r2SCAN+rVV10//rev-vdW-DF2 gives the reaction Al(CH3)* → Al* + CH3* on Rh(111) (remark: this method puts whole depositions too far uphill; the slab's lower magnetic state isn't used) a reaction energy at infinite separation of the adsorbed species of 0.52 eV.
HSE predicts that a Cr-for-Al substitution (Cr$_{Al}$) in rhombohedral AlF$_3$ (remark: this method missed its lab check on levels) has a FWHM at 300 K of the luminescence from hole capture by a centre of charge -1 of 0.96 eV.
harmonic transition-state theory on optB88-vdW//rev-vdW-DF2 gives CH$_2$CHCH* dissociation to C$_2$H$_2$* + CH$_2$* on NiSi$_2$(111)-Si (remark: the same calculation in rev-vdW-DF2 missed its lab check on barriers) a log10 k$_f$(200 °C) in s⁻¹ of -6.9, a log10 k$_f$(300 °C) in s⁻¹ of -3.4, a log10 k$_f$(400 °C) in s⁻¹ of -0.9 and a log10 k$_b$ (s⁻¹ per site, unit coverages) at 300 °C of 5.2.
RPBE on r2SCAN geometries predicts that substitutional tungsten on an niobium site in a-Ni$_{60}$Nb$_{40}$ (mean over sites) (remark: the same calculation in r2SCAN missed its lab check; a learned potential made the glass; only 2 sites gave a value; sites were chosen for an easy hop of the host's atom) has a difference in vacancy-mediated diffusion activation energy from Nb self-diffusion, taken as barrier difference less vacancy binding energy of 0.53 eV.